Compound & Functional & Remark & Result \\
\hline
SnS on WSi2N4 & r2SCAN+rVV10 with HSE06 band edges & this method failed a lab check: barrier for holes & band offset VBM(WSi₂N₄) − VBM(SnS) -0.702 eV \\
Re(0001)–1L BiOCl interface & r2SCAN+rVV10 with HSE06 band edges & this method failed a lab check: a barrier's change between two contacts, against spectra & hole barrier height 3.83 eV \\